Simulation summary

formula, space group, case, theory, result
Ti5Sn2, "C2/m, No. 12", "vanadium substituting for Ti (site 1 of 3), 1 out of 20", r2SCAN+D3(BJ), density of states within about 0.4 eV of the Fermi level 0.804 states/eV per atom; spin polarisation near the Fermi level 2.87 %; net spin moment of the cell 1.21 μB; largest spin moment on one atom 2.176 μB
BaSrIrAl, "Cm, No. 8", -, SG4, density of states within about 0.4 eV of the Fermi level 0.821 states/eV per atom
TaMo3Se8, "Imm2, No. 44", "Bi substituting for Mo (site 2 of 2), 1 out of 6", rVV10, density of states within about 0.4 eV of the Fermi level 0.552 states/eV per atom
CaHgGe, "P4/nmm, No. 129", -, SG4, density of states within about 0.4 eV of the Fermi level 0.322 states/eV per atom